Calculated properties

1. Si2H6 adsorbed on chlorinated monoclinic HfO2(-111), with 2.3 terminal Cl and 6.9 bridging Cl per nm², coverage 0.76 per nm², intact: r²SCAN+rVV10 vacuum level shift ΔE_vac due to adsorption -0.03 eV
2. a shorted capacitor of polar (Pca21) Hf0.5Zr0.5O2 (111) between Ru(0001) electrodes, 6 cation planes thick, ordered alloy, hcp Ru strained to fit the film, abrupt single-domain model, polarization counted from cubic fluorite, with In in place of all the outermost cations and 1/2 O removed for each outermost cation at its top interface, at the bottom electrode: r²SCAN+rVV10 (remark: this method missed its lab check; includes any change in the interface's bonding) change in electron barrier height on polarisation reversal (pointing away from the electrode minus towards it) -0.13 eV, effective screening length -0.016 Å
3. a parallel bilayer of H-WTe2 on HfS2 in AbC CaC stacking, sites lettered from the bottom, anions in capitals, strained to a common lattice: r²SCAN+rVV10 (remark: not checked against measurements; rough, as the gap is nearly or fully closed) energy relative to AbC AbA stacking 74.31 meV per unit cell, van der Waals gap (distance between facing atomic planes) 3.888 Å, electrostatic potential jump from the vacuum below to the vacuum above 274.8 mV
4. H-terminated Si0.5Ge0.5(100)-(2×1) (one H per dimer atom) after addition of 2.4 HCl per nm², recoil ejection of GeH2 from the surface, one run with GeH2 recoiling as a unit at an initial 6.415 eV along the outward normal, bound to the surface by 2 Ge–Si bonds, its Ge starting 3.18 Å below the uppermost atom, 1.22 nm² supercell at 0 K: r²SCAN molecular dynamics maximum substrate atom displacement at the moment of GeH2 escape 0.43 Å
5. a-SiO2 terminated by OH at an areal density of 4.1 nm⁻², band of the C-C stretch of CH3 bonded to C (mixed with the C-C stretch of CH2 bonded to C and Si; one mode per cell) at the reacting site after the step O-H* + Si(nPr)Cl3 → O-Si(nPr)Cl2* + HCl, 1.5 nm² supercell: r²SCAN+rVV10 (remark: not checked against measurements; one small patch, and a learned potential made the glass; the product may have lower forms) IR band intensity per simulation cell (electric field along the surface normal) 0.0 km/mol
6. N2H4 adsorbed on Ir(111) precovered with 1.9 (Cp) per nm², 1.61 nm² cell: r²SCAN+rVV10//rev-vdW-DF2 (remark: the same calculation in rev-vdW-DF2 missed its lab check on clean surfaces; the layer has a lower arrangement that the search missed; the clean surface's cell may differ in width) ΔΔE_ads vs. clean surface (positive = weaker binding) 0.40 eV
7. adsorbate-free Rh(111), Ru atom (bonded to H and 6 C, and to 3 Rh of the surface) of intact adsorbed Ru(EtCp)2, adsorbate coverage of 1.01 per nm²: r²SCAN ΔSCF on r²SCAN+rVV10 geometries (remark: not checked against measurements; partly dissociated, with a bond stretched by over 18%; less sure for a transition metal in a compound) core-level Ru 3d5/2 binding-energy shift (relative to Ru bonded to 10 C in gaseous Ru(EtCp)2, after adding the adsorbate-free surface's work function) -0.68 eV, initial-state part of the Ru 3d5/2 shift (relative to Ru bonded to 10 C in gaseous Ru(EtCp)2, after adding the adsorbate-free surface's work function) 2.30 eV, final-state (screening) part of the Ru 3d5/2 shift (relative to Ru bonded to 10 C in gaseous Ru(EtCp)2, after adding the adsorbate-free surface's work function) -2.98 eV
8. single-layer MoS2 nanosheet, one impact of a neutral 5 eV F atom, incident along the normal, aimed at a point 0.1 Å from the highest Mo atom, on a line that passes 1.77 Å from S at the top and 1.80 Å from S at the top, slab at 0 K: DFT-r2SCAN (remark: not checked against measurements; one trajectory, not a mean) energy of the relaxed slab containing the F, plus the ejecta at rest, minus that of the untouched slab and the free projectile -1.29 eV
9. single F atom inserted into amorphous Ta50C25N25, mean over sampled cells, zero-point vibrations neglected: PBEsol on rescaled r²SCAN geometries (remark: not checked against measurements; a site's energy may be too low, if the glass itself settled; a most stable site has a host atom moved to another place, and a lower one may have been missed; the glass itself settled at a site, which makes this unsure; a learned potential made the glass) dissolution energy per atom from gaseous F2 at the most stable site -3.58 eV
10. amorphous Ga-Zn mixed oxide with a molar Ga-to-Zn ratio of 1:5, O atom (neighbours Zn at 1.92 Å (which has 4 O), Zn at 1.96 Å (4 O), Zn at 1.96 Å (4 O), Zn at 2.00 Å (4 O)), pristine, quenched model 7: DFT-r2SCAN (remark: not checked against measurements; a learned potential made the glass) O 1s XPS binding energy shift (initial-state approximation) referenced to the mean of all O sites in the defect-free film 0.12 eV
11. alpha-Ga2O3 (space group R-3c), copper interstitial (Cu(i)), in the q = +1 charge state: DFT-HSE06 (remark: rough, as an atom is too loosely held to be harmonic) on-site force constant of Cu along the softest direction 4.5 eV/Å², on-site IFC of Cu (intermediate axis) 4.5 eV/Å², Cu self-force constant along the stiffest principal axis 14.4 eV/Å²
12. α-Al2O3 (space group R-3c), Mn on Al's site, charge 0, spin 2, about C1 symmetry, nucleus: O with 3 Al at 1.83 to 1.96 Å and 1 Mn at 2.08 Å, 2.08 Å from the atom with the most spin: r²SCAN on HSE06 geometries (remark: in a test radical the isotropic part was over 25% off the all-electron value) a_iso(¹⁷O) -11.9 MHz, ¹⁷O dipolar hyperfine coupling T (A∥ = a_iso + 2T) -2.04 MHz